DFT results

Task: estimate the PET-MAD-S 1.6 (machine-learned potential) result for neutral As on the Ga site (AsGa) (next to 3 P and 1 Sb) in AsGa₃PSb (P3m1) (24-atom supercell, referenced to the pure elements).
Answer: formation energy 2.1 eV